DFT-HSE06 predicts that K₂MnCl₄Br₂ (I4/mmm, #139) has an energy of formation of -1.43 eV/atom.
r2SCAN+rVV10 gives Zn4S2SeTe (Amm2) an energy of formation of -0.80 eV/atom.
AM05 predicts that intermetallic La₇In (Fm-3m, #225) (remark: doubtful: it includes the strain energy of another functional's geometry) has an energy of formation of -0.14 eV/atom.
r2SCAN+SOC predicts that Hf2Nb2N3 (Imm2) has an energy of formation of -1.39 eV/atom.
DFT-r2SCAN gives intermetallic Pt₃Cu₂ (P-3m1, #164) an energy of formation of -0.14 eV/atom.
SOGGA gives CuTl₃Sb₂Te₂ (P-4m2, #115) an energy of formation of 0.10 eV/atom.
DFT-HSE06 gives Sr3Be3Sb2AsH3 (R3) an energy of formation of -0.73 eV/atom.
PET-OMat-S (machine-learned potential) gives UCdNAs (R-3m) an energy of formation of -0.78 eV/atom.
DFT-PBEsol predicts that ZnCdGeSiAs₄ (I-4, #82) has an energy of formation of -0.05 eV/atom.
DFT (LDA) gives TiAl₃N₄ (titanium aluminum nitride) (Pm-3m, #221) an energy of formation of -1.84 eV/atom.
DFT (LDA) predicts that InAl₂P₂As (I-4m2, #119) has an energy of formation of -0.43 eV/atom.
PET-OMAD-S (machine-learned potential) predicts that intermetallic PtAg₃ (Pm-3m, #221) has an energy of formation of 0.02 eV/atom.
DFT-r2SCAN predicts that Li3As (P63/mmc) has an energy of formation of -0.85 eV/atom. Experiment gives it a formation enthalpy of -340 kJ/mol.
AM05 predicts that TiCr₂SiC₄ (P3m1, #156) has an energy of formation of 0.21 eV/atom.
DFT-r2SCAN predicts that Sr₂MgN₆C₆O₆ (R-3, #148) has an energy of formation of -1.34 eV/atom.
DFT (LDA) predicts that BaNbNO₂ (P4mm, #99) (remark: doubtful: it includes the strain energy of another functional's geometry) has an energy of formation of -2.62 eV/atom.
HSE06+D3(BJ) predicts that HfPt2S2Se4 (Cm) (remark: doubtful: it includes the strain energy of another functional's geometry) has an energy of formation of -0.83 eV/atom.
DFT-HSE06 predicts that Zr3Sc3Ru2Pt4 (I4/mmm) has an energy of formation of -1.12 eV/atom.
DFT-r2SCAN gives LaPdAu2 (R3m) an energy of formation of -0.72 eV/atom.
DFT-PBEsol predicts that V₄AuC₂P (P-6m2, #187) has an energy of formation of -0.63 eV/atom.
DFT-HSE06 predicts that CdCuAg4 (C2/m) has an energy of formation of 0.00 eV/atom.
DFT (LDA) predicts that Al₂S₂Te (I4₁md, #109) (remark: doubtful: it includes the strain energy of another functional's geometry) has an energy of formation of -0.96 eV/atom.
PET-OMAD-S (machine-learned potential) gives intermetallic Ta₃Nb₃Ru₂ (I4mm, #107) an energy of formation of -0.17 eV/atom.
DFT-HSE06 gives PbMnF₆ (lead manganese fluoride) (R-3m, #166) an energy of formation of -2.46 eV/atom.